[PBEsol] C5 Nb1 Si3 W1 [P3m1], boron substituting for carbon (site 4 of 5), 1 out of 20: electronic density of states near the Fermi level (within about 0.4 eV) = 0.294 states/eV per atom